DFT (PBEsol) predicts that cubic Nb₃Co (Pm3̄n) has a density of states within about 0.4 eV of the Fermi energy of 1.044 states/eV per atom, a polycrystalline shear modulus in the Voigt-Reuss-Hill approximation of 89.22 GPa, a VRH Young's modulus of 234.2 GPa, an elastic stiffness c11 of 401.0 GPa, an elastic stiffness c12 of 111.8 GPa and an elastic stiffness c44 of 63.90 GPa.